Within r2SCAN+SOC, B2 NiMn (space group Pm-3m) (+4.5% uniaxial strain along [111]) is found to have a DOS within ~0.2 eV of EF of 0.527 states/eV per atom, a highest spin moment of any atom of 3.879 μ_B and a maximum magnitude of the site-projected orbital moment of 0.048 μ_B.

Within PBEsol, the lithium rhodium oxide Li3RhO4 (space group Cmmm, orthorhombic) (biaxial ε∥ = +1%, (010) plane) is found to have a magnetic moment per atom of 0.00 μB per atom.

intermetallic Zr2Ir (space group I4/mcm, tetragonal) (shear strain of +4.5% between the [100] and [001] directions) was studied in rev-vdW-DF2, where its DOS within ~0.2 eV of EF equals 1.202 states/eV per atom, its total energy per atom referenced to zero strain equals 4.222 meV atom⁻¹ and its τ equals 1.491 GPa.

Within r2SCAN, B2 RuHf (space group Pm-3m) is found to have a compression modulus of 211 GPa.

Within HSE06, the tungsten aluminum carbide W2AlC (space group P6_3/mmc, hexagonal) (biaxial ε∥ = -1.5%, (10-10) plane) is found to have a DOS within ~0.2 eV of EF of 0.390 states/eV per atom, a total energy per atom referenced to zero strain of 8.181 meV atom⁻¹ and an average in-plane stress (tensile positive) of -7.060 GPa.

Within HSE06+BSE, monoclinic AlNbO4 (space group C2/m) is found to have a binding energy of the first direct exciton of 1.258 eV, a lowest dipole-allowed exciton energy of 4.219 eV and a n at 589 nm including e–h interaction of 2.037.

Within LDA, HfZrTi2S8 (space group P3m1) (-2% uniaxial strain along [11-20]) is found to have a cell volume per atom of 18.8 Å3/atom.

TaCu3SSe3 (space group R3m, rhombohedral) was studied in rSCAN, where its theoretical electronic band gap equals 1.80 eV.

Within PBEsol, the gold arsenide AuAs (space group Imma, orthorhombic) is found to have a Hill-averaged shear modulus GH of 29.04 GPa, a modulus of elasticity (Hill average) of 78.69 GPa, a Poisson's ratio (Voigt–Reuss–Hill average) of 0.355, a polycrystalline longitudinal elastic wave velocity vl of 3.361 km s⁻¹, a speed of sound (shear waves, polycrystal) of 1.593 km s⁻¹ and a Debye temperature (elastic) of 197.5 K.

Within HSE06, intermetallic Hf3Ti2In (space group Cmmm, orthorhombic) (pressurized to 6 GPa) (remark: without LO-TO splitting) is found to have a maximum zone-center phonon frequency (no LO-TO splitting) of 265 1/cm.

AlCu2BSe4 (space group I-4, tetragonal) (uniaxial [001] strain of +3%, laterally clamped) was studied in vdW-DF3-opt1, where its total energy per atom referenced to zero strain equals 5.475 meV atom⁻¹ and its uniaxial stress σ (positive in tension) equals 3.420 GPa.

intermetallic AlPt (space group Pmma, orthorhombic) (same cell size and shape as CoPt) was studied in r2SCAN, where its mean nearest-neighbour distance equals 2.576 Å and its average Al-site bond length (12 nearest neighbors) equals 2.676 Å.

InGaBAlP4 (space group Pm, monoclinic) (uniaxially strained by -2.4% along [001]) was studied in HSE06, where its lattice parameter a equals 6.543 Å, its b lattice parameter equals 3.791 Å, its cell parameter along the c axis equals 6.484 Å, its ρ_calc equals 3.780 g/cm^3, its mean nearest-neighbour distance equals 2.192 Å and its distance from phosphorus to the closest atom in its first coordination shell equals 1.986 Å.

Pt2NbTaS6Se2 (space group Cm, monoclinic) was studied in r2SCAN+D3(BJ), where its cell volume per atom equals 19.6 Å3/atom.

Within HSE06, the francium osmium fluoride FrOsF6 (space group R-3m, rhombohedral) (biaxial ε∥ = +1%, (10-10) plane) (remark: without LO-TO splitting) is found to have a maximum zone-center phonon frequency (no LO-TO splitting) of 691 1/cm.

Sr2PdPtH8 (space group C2/m) was studied in r2SCAN+D3(BJ), where its orientationally averaged electronic relative permittivity εr,∞ equals 4.981 and its orientationally averaged refractive index in the long-wavelength limit equals 2.232.

intermetallic Ni2AgZn (space group Fm-3m, cubic) (pressurized to 16 GPa) was studied in optB88-vdW (remark: doubtful), where its average electron speed at the Fermi level equals 5.921 10⁵ m/s.

Within PET-OMat-S (machine-learned potential), the calcium yttrium sulfide Ca2YS3 (space group P-3m1, trigonal) (uniaxially strained by +3% along [0001]) is found to have a cell volume per atom of 22.7 Å3/atom.

Within r2SCAN, the magnesium cadmium selenide MgCd3Se4 (space group R3m, rhombohedral) (remark: without LO-TO splitting) is found to have a maximum zone-center phonon frequency (no LO-TO splitting) of 297 1/cm.

intermetallic MoNiAl (space group Imma, orthorhombic) was studied in optB86b-vdW (remark: doubtful: it includes the strain energy of another functional's geometry), where its formation energy equals -0.35 eV atom⁻¹.

Mg4Si3GeN8 (space group P1) (+1.2% uniaxial strain along [010]) was studied in r2SCAN (remark: without LO-TO splitting), where its maximum zone-center phonon frequency (no LO-TO splitting) equals 936 1/cm.

Within HISS, NbBaP2O8 (space group C2/m, monoclinic) is found to have a cell volume per atom of 14.6 Å3/atom.

ZrHf2S2Se4 (space group C2/m, monoclinic) (biaxial ε∥ = -1%, (001) plane) was studied in PET-OMat-S+D3(BJ) (machine-learned potential) (remark: without LO-TO splitting), where its maximum zone-center phonon frequency (no LO-TO splitting) equals 311 1/cm.

Al2Ga4P3As3 (space group P-4m2, tetragonal) (uniaxially strained by +1.5% along [100]) was studied in r2SCAN, where its low-frequency dielectric constant equals 11.6.